DFT-HSE06 run on CsPt2Se3 (R-3m) finished: computed direct band gap = 1.76 eV, bandgap calculated with spin–orbit coupling (SOC) = 1.59 eV, computed direct gap Eg,dir with spin-orbit coupling included = 1.59 eV
DFT-HSE06 run on V2CaCs2O7 (P2_1/c, monoclinic) finished: computed direct band gap = 5.09 eV, bandgap calculated with spin–orbit coupling (SOC) = 5.09 eV
DFT-HSE06 run on Zr3Tl3LiS8 (R-3m, rhombohedral) finished: computed direct band gap = 1.40 eV, bandgap calculated with spin–orbit coupling (SOC) = 1.37 eV, computed direct gap Eg,dir with spin-orbit coupling included = 1.37 eV
DFT-HSE06 run on C11H8Br3HgN3O (C2/m, monoclinic) finished: computed direct band gap = 2.83 eV, bandgap calculated with spin–orbit coupling (SOC) = 2.83 eV, computed direct gap Eg,dir with spin-orbit coupling included = 2.85 eV